First-principles data

* atomic H adsorbed on dried amorphous SiO2, with strained, exposed Si and 1.4 free OH per nm², coverage of 0.69 nm⁻²: ωB97M-V//r2SCAN+rVV10 (remark: the same calculation in r2SCAN+rVV10 missed its lab check; one small patch, and a learned potential made the glass; the surface is metastable, as it has a lower form; a bond of the surface opens) adsorbate binding energy Eb (more negative = stronger binding) -1.32 eV, E(adsorbate/surface) − E(surface) − ½E(H2) 1.03 eV
* PH3 on MnP-type RhSi(011), Si-terminated, in the b < a < c axis setting: r2SCAN+rVV10//rev-vdW-DF2 (remark: the same calculation in rev-vdW-DF2 missed its lab check) adsorption energy ΔE_ads (exothermic negative) -1.24 eV
* CoCp(CO)2 adsorbed on amorphous HfO2 with 6.7 OH per nm², coverage 0.84 per nm², intact: ωB97M-V//r2SCAN+rVV10 (remark: not checked against measurements; one small patch, and a learned potential made the glass) adsorbate binding energy Eb (more negative = stronger binding) -1.01 eV
* SiMe3Cl adsorbed on Si(100)-(2×1), with one F on each dimer atom, non-dissociative adsorption, θ = 0.85 nm⁻²: r2SCAN+rVV10 (remark: not checked against measurements) adsorbate binding energy Eb (more negative = stronger binding) -0.51 eV
* WCl6 adsorbed on hydroxylated m-ZrO2(-111), 4.5 bridging OH nm⁻², non-dissociative adsorption, θ = 0.75 nm⁻²: rev-vdW-DF2//r2SCAN+rVV10 (remark: not checked against measurements; at best metastable, as a reacted form is lower in r2SCAN+rVV10; a bond of the surface opens) adsorbate binding energy Eb (more negative = stronger binding) -1.21 eV
* H2_ad on the NiAl(110) facet terminated by both Al and Ni and already bearing O adatoms at an areal density of 8.5 nm⁻², slab cell with a surface area of 0.94 nm²: r2SCAN+rVV10//rev-vdW-DF2 (remark: the same calculation in rev-vdW-DF2 missed its lab check on clean surfaces) adsorption energy ΔE_ads (exothermic negative) -0.09 eV, ΔΔE_ads vs. clean surface (positive = weaker binding) -0.05 eV
* (benzene)(1,3-cyclohexadiene)ruthenium adsorbed on Si0.5Ge0.5(100)-(2×1), with one H on each dimer atom, non-dissociative adsorption, θ = 0.82 nm⁻²: RPBE-D3//r2SCAN+rVV10 (remark: not checked against measurements; one random arrangement of the alloy; at best metastable, as a reacted form is lower in r2SCAN+rVV10) adsorbate binding energy Eb (more negative = stronger binding) -0.57 eV
* AlCl adsorbed on the W(110) surface: rev-vdW-DF2 (remark: this method missed its lab check) adsorption energy ΔE_ads (exothermic negative) -2.82 eV, reaction energy of formation from solid aluminum, gaseous HCl and gaseous H2 -2.44 eV
* HfCl4 on θ = 0.25 ML O (hcp hollows, 2×2) on Ru(0001), non-dissociative adsorption, θ = 0.99 nm⁻²: RPA@PBEsol//r2SCAN+rVV10 (remark: not checked against measurements) adsorbate binding energy Eb (more negative = stronger binding) -2.41 eV
* C2H4 adsorbed on the Mo(110) surface precovered with 8.0 × 10^14 O atoms/cm², slab cell with a surface area of 1.12 nm²: RPBE//rev-vdW-DF2 (remark: the same calculation in rev-vdW-DF2 missed its lab check on clean surfaces) adsorption energy ΔE_ads (exothermic negative) -0.31 eV, ΔΔE_ads vs. clean surface (positive = weaker binding) 0.64 eV
* O2 on Si-terminated h-MoSi2(10-11): r2SCAN+rVV10//rev-vdW-DF2 (remark: the same calculation in rev-vdW-DF2 missed its lab check) adsorption energy ΔE_ads (exothermic negative) -2.86 eV, formation energy w.r.t. H2O(g) + H2(g) 2.10 eV
* atomic oxygen on an unsupported MoS2 monolayer, coverage of 0.72 nm⁻²: HSE06-D3//r2SCAN+rVV10 (remark: not checked against measurements) adsorbate binding energy Eb (more negative = stronger binding) -3.21 eV, E(adsorbate/surface) − E(surface) − ½E(O2) -0.50 eV
* CH2CHCHCH2 adsorbed on the Rh(211) surface: optB88-vdW//rev-vdW-DF2 (remark: the same calculation in rev-vdW-DF2 missed its lab check) adsorption energy ΔE_ads (exothermic negative) -2.79 eV, formation energy w.r.t. CH4(g) + H2(g) 1.91 eV
* acetone adsorbed on hydroxylated anatase TiO2(001), with 4.7 terminal OH per nm², coverage 0.78 per nm², intact: r2SCAN+rVV10 (remark: not checked against measurements; the real surface's reconstruction is left out; at best metastable, as a reacted form is lower in r2SCAN+rVV10) adsorbate binding energy Eb (more negative = stronger binding) -0.79 eV
* Si2H6 adsorbed on Si-terminated C54-TiSi2(111) precovered with 3.7 N(CH3)2 per nm², 1.36 nm² cell: rev-vdW-DF2 (remark: this method missed its lab check on clean surfaces; an adsorbed state may be short-lived; it may split as it lands) adsorption energy ΔE_ads (exothermic negative) -0.33 eV
* RuO4 on a hydroxylated hexagonal La2O3(0001) slab with 10.0 surface OH per nm², non-dissociative adsorption, θ = 0.83 nm⁻²: r2SCAN+rVV10 (remark: not checked against measurements; one of several forms of this termination; the surface is metastable, as it has a lower form) adsorbate binding energy Eb (more negative = stronger binding) -1.32 eV